First-principles data

1. Si(111) with one H bonded to every outermost Si atom, etch step H(g) → H (on the site's own Si), with the surface's Si-Si (the named bond) parted, which frees SiH2(OH)2 (the first reaction of H• near the Si-Si back bond of (*Si)SiH(OH)2), surface unit cell of 1.15 nm²: HSE06-D3(BJ)//r2SCAN+rVV10 (remark: this method missed its lab check on barriers; another bond may react more easily; semilocal DFT tends to lower or remove radicals' barriers) reaction barrier with respect to the adsorbed reactant 0.13 eV, TS energy relative to separated reactants 0.17 eV, overall barrier height, max(Ej − Ei) for state j after state i 0.17 eV
2. aqueous cleavage of the Si-N bond of Si(NH2)3-NH2 (a cluster model of silicon nitride) by acetic acid, microsolvated by 3 extra waters, 1 mol/L etchant, associative route: ωB97M-V/SMD//B3LYP-D4 (remark: this method missed its lab check; ωB97M-V's Si-N barriers are far below those from measured etch rates) gas-phase electronic contribution to the activation free energy at 25 °C -24.5 kJ mol⁻¹, continuum solvation contribution to the Gibbs energy of activation at 25 °C -26.3 kJ mol⁻¹, ZPE correction to the activation free energy at 25 °C 18.8 kJ mol⁻¹, finite-temperature enthalpy correction to the Gibbs free energy barrier (without ZPVE) at 25 °C -4.3 kJ mol⁻¹, entropy term (-TΔS) of the free energy barrier at 25 °C 59.1 kJ mol⁻¹
3. the gas-phase reaction CH3C(CH2)NC(CH3)NCCH2 → CH3C(NH)NCCH2 + CH2CCH2: PBE0-D3(BJ) (remark: not checked against measurements) enthalpy change for the reaction at 298 K 149.6 kJ mol⁻¹, entropy change of the reaction at 298 K and 1 bar 164 J/(mol K)
4. alpha-Al2O3 in R-3c, No. 167, substitutional tin on the aluminum site, q = -1, defect density 1×10²⁰ cm⁻³, without phonon-carrier scattering, orientational average: r2SCAN + T-matrix and Boltzmann transport (remark: this method missed its lab check on dopants that give free carriers; the defect's scattering is probably a little low; may not be converged in the phonon mesh) phonon thermal conductivity at 300 K with defect-induced force-constant changes but no mass difference 32.0 W/(m·K)